{"compound": "Th2N2BrCl", "space_group": "P21/m", "system": "2 + 2 superlattice", "method": "r2SCAN", "mean distance from Br to its 18 nearest neighbours [Å]": 3.599, "mean distance from Cl to its 18 nearest neighbours [Å]": 3.562}